Zr(Hf)–Ti(Hf) in monoclinic hafnium oxide was studied in hybrid DFT (HSE06), where its binding energy Eb for Ti(Hf)^• + Zr(Hf)^× → (Ti(Hf)-Zr(Hf))^• (energy released on pairing) equals -0.01 eV, its binding energy Eb for Ti(Hf)^× + Zr(Hf)^× → (Ti(Hf)-Zr(Hf))^× (energy released on pairing) equals 0.01 eV, its binding energy Eb for Ti(Hf)′ + Zr(Hf)^× → (Ti(Hf)-Zr(Hf))′ (energy released on pairing) equals 0.02 eV and its binding energy Eb for Ti(Hf)′′ + Zr(Hf)^× → (Ti(Hf)-Zr(Hf))′′ (energy released on pairing) equals 0.06 eV.
Zr on Si's site next to a vacancy of Si in alpha-quartz SiO2 in P3221 was studied in hybrid DFT (HSE06) (remark: Zr_Si–v_Si(-4) can rearrange into a lower defect; Zr_Si–v_Si(-4) has rearranged away from the named sites; Zr_Si–v_Si(-4) may not be converged; Zr_Si–v_Si can rearrange into a lower defect; v_Si(-4) may not be converged), where its binding energy Eb for Zr(Si)^× + V(Si)′′′′ → (Zr(Si)-V(Si))′′′′ (energy released on pairing) equals 1.46 eV.